At the r2SCAN+rVV10 level, a polar o-phase (Pca21) ZrO2 (011) film with 8 layers of metal ions and vacuum on both sides (polarization along c, H2O adsorbed on both sides, 5 per side per 38 Å² surface cell) (remark: not checked against measurements) shows an interlayer spacing between cation layers 1 and 2 (numbered from the positively polarized surface) of 1.638 Å, an interlayer spacing between cation layers 2 and 3 (numbered from the positively polarized surface) of 1.860 Å, an interlayer spacing between cation layers 3 and 4 (numbered from the positively polarized surface) of 1.795 Å, an interlayer spacing between cation layers 4 and 5 (numbered from the positively polarized surface) of 1.821 Å, an interlayer spacing between cation layers 5 and 6 (numbered from the positively polarized surface) of 1.802 Å and an interlayer spacing between cation layers 6 and 7 (numbered from the positively polarized surface) of 1.779 Å. According to HSE06, Pd_Si in α-quartz silica (#154) (spin magnetic moments of 1 and 0 μB in charge states -1 and -2, respectively, metastable in charge state -2) (remark: a lower electronic state was found; one vibration describes it poorly; a lower state was found; such values missed their lab check) has a S (q = -1, from the q = -2 geometry) of 63, an effective vibrational energy ħΩ of the charge -1 state along the -1/-2 configuration coordinate of 15 meV, a S (q = -2, from the q = -1 geometry) of 49, an effective vibrational energy ħΩ of the charge -2 state along the -1/-2 configuration coordinate of 21 meV and an emission bandwidth at 0 K for hole capture by a center of charge -2 of 0.53 eV. According to HSE06 on r2SCAN geometries, an O atom (bonded to 3 In and 1 Ga; to 2 In and 1 Ga without the defect; 2.46 Å from the defect) at an O vacancy holding one H (charge -1; as H on metal; the missing O was bonded to 2 In and 1 Ga; nearest metals Ga at 1.5 Å, In at 1.8 Å, In at 2.3 Å, Zn at 3.1 Å and Zn at 3.2 Å) in amorphous InGaZnO4 quenched at 3 K/ps (remark: such values missed their lab check; a learned potential made the glass; it may ionize in a larger cell; metals trap two of the electrons, and in HSE06 such forms are almost never as stable as charge +1) has a ¹⁷O quadrupole coupling C_Q (eQV_zz/h) of 3.91 MHz. At the r²SCAN level, a substrate-free layer, 2.35 nm thick, parallel to the (10-10) plane of ruthenium (#194) (20 atomic layers, both surfaces Ru-terminated and cleaved 0.78 Å above the next layer, T = 300 K, transport along [0001]) (remark: not checked against measurements; magnetic here, unlike the bulk, perhaps spuriously; functionals differ widely on its moments) shows a Sharvin conductance per unit width of 33.1 G₀/nm, a ballistic conductance per unit area of 1.09 ×10¹⁵ S/m², a ballistic conductance per unit area normalised by its bulk value of 0.652, a fraction of bulk conductivity at the same constant scattering time of 0.432 and a relative contribution of the higher-conductance spin channel to the ballistic conductance of 50 %. At the rev-vdW-DF2//r2SCAN+rVV10 level, AlMe2Cl adsorbed on bare Si(111), with adatoms and rest atoms (2×2) (non-dissociative adsorption, θ = 0.65 nm⁻²) (remark: the same calculation in r2SCAN+rVV10 missed its lab check; partly dissociated, with a bond stretched by over 18%; counts from the monomer, though the vapour can be largely dimers; at best metastable, as a reacted form is lower in r2SCAN+rVV10) shows an adsorption energy, negative when adsorption is favourable of -1.41 eV. According to DD-PBE0 on HSE06 geometries, the V_O–H_i pair in monoclinic hafnia (#14) (charge -2, spin 1/2, on the O site with 4 Hf at a mean 2.20 Å, about C1 symmetry, nucleus: Hf with 6 O at 2.06 to 2.26 Å, 3.38 Å from the atom with the most spin) has a net spin within the atom's Voronoi cell of 0.121 electrons. According to PBE0-D3(BJ), the gas-phase reaction Fe(CO)4(PF3) → Fe(CO)4 + PF3 has an interatomic distance from iron to the phosphorus atom of the leaving ligand in the reactant of 2.080 Å, a Σ(Wiberg-Mayer bond orders) to the leaving ligand of 0.61, a relaxed stretching force constant of the bond being broken of 233 N/m, a Bader charge of the leaving ligand in the reactant of 0.02 e and an electronic dissociation energy to frozen fragments of 238 kJ mol⁻¹. At the r2SCAN on r2SCAN+rVV10 geometries level, a surface W atom (bonded to H and 10 W, and to C and Zr of the adsorbate; level with the adsorbate-free surface's top heavy atom) beside reacted Zr(NMe2)4 (split into C8H23N4Zr (on W) and H (on W)) on bare W(110) (coverage 0.88 per nm²) (remark: other products may be lower) shows a ground-state q_Bader(W) of 0.36 e and an atoms-in-molecules (AIM) charge on W with the core vacancy present and its charge counted of -0.22 e. At the r2SCAN+rVV10//rev-vdW-DF2 level, the reaction Ir(acac)3* → Ir(CH3C(O)CC(CH3)O)(acac)2* + H* on Ir(111) precovered with 15.5 Si per nm² (1.61 nm² cell, acac: acetylacetonate) (remark: this method puts whole depositions too far uphill; an adsorbed state may be short-lived) shows a ΔE of reaction with adsorbates at infinite separation of -3.04 eV. According to HSE06 (relaxed in HSE06), substitutional N on the O site in amorphous In-Ga-O (In:Ga = 1:1) (O site originally coordinated by Ga (1.83 Å) and two In (2.11 and 2.16 Å)) (remark: a learned potential made the glass; not checked against measurements, and a related check on crystals missed; one site in one model) has a charge-state transition level (+/0) under the CBM of 0.87 eV, a charge-state transition level (0/−) under the CBM of 0.77 eV, a charge-state transition level (+/−) referenced to the VBM of 1.81 eV, a charge-state transition level (+/0) referenced to the VBM of 1.76 eV and a charge-state transition level (0/−) referenced to the VBM of 1.86 eV. According to RPBE, cluster of 2 Au atoms on Cu(100) (lowest-energy geometry found, no chemical reaction with the support) (remark: the same calculation in r2SCAN+rVV10 missed its lab check) has an E_b = [n E_adatom/slab − E_cluster/slab − (n − 1) E_slab]/n of 0.03 eV, a reaction energy for cluster(N) → cluster(N−1) + isolated adatom, all adsorbed of 0.06 eV, an energy per atom above the bulk-metal reference of -0.23 eV and an E_b = (E_slab + n E_atom − E_cluster/slab)/n of 2.69 eV. At the PBEsol on HSE06 geometries level, the Ti_In–O_i pair in bixbyite indium(III) oxide (charge 0, spin 1/2, on the In site with 6 O at a mean 2.19 Å, about C1 symmetry, nucleus: In with 6 O at 2.12 to 2.20 Å, 3.76 Å from the atom with the most spin) (remark: this charge is never the stable one; the isotropic part lacks core polarization) shows an isotropic part of the ¹¹⁵In hyperfine interaction of -42.6 MHz and an anisotropic ¹¹⁵In hyperfine interaction constant b (A∥ = a + 2b) of 2.16 MHz. According to ωB97M-V/SMD//B3LYP-D4, the first intermediate in the cleavage of the Si–Ge bond of the SiGe cluster model Si(GeH3)2(OH)-GeH3 by HF2⁻ in water (3 further explicit waters, etchant at 1 mol/L, associative path; at this point: adduct) has a Si-Ge WBO (bond to leaving group) of 0.94, a charge of the central Si in Knizia's intrinsic atomic orbital scheme of 0.73 e, a leaving Ge atom charge (IAO) of 0.18 e and a Wiberg bond index of the newly formed Si–F bond of 0.38. At the r2SCAN+rVV10 level, a freestanding AlN thin film with (0001) orientation and 7 cation layers derived from the wurtzite structure (P63mc) (OH⁻/H⁺ adsorbed on the positive/negative polar surface, 3 of each per 2×2 supercell of area 33 Å²) (remark: not checked against measurements) shows an average nearest-neighbour bond length in cation plane 7 starting from the polarisation's positive face of 1.876 Å. According to B3LYP-D4/C-PCM, the second intermediate in the aqueous oxidation of the Ge-Si bond of GeH(GeH3)(SiH3)-SiH3 (a cluster model of SiGe) by HO2⁻ (3 further explicit waters, etchant at 1 mol/L, multistep oxidation; at this point: with the bond broken and nothing in its place) has a length of the Ge–Si bond to the leaving group of 4.277 Å. According to GGA-PBEsol, polar orthorhombic (Pca21) Hf0.5Zr0.5O2 with La on 6.25% of the cation sites, Ti on 3.12% of the cation sites and compensating vacancies on 1.56% of the O sites (stress-free, one quasi-random Zr15Hf14La2TiO63 cell, uniform polarization reversal with the polar and spacer layers swapping roles) (remark: not checked against measurements) has a polarization reversal barrier of 34.9 meV per formula unit, a relative energy of the reversed state (initial state = 0, dopants not redistributed) of 2.3 meV per formula unit and a P_s along c (ΔP/2) of 48.1 μC/cm2.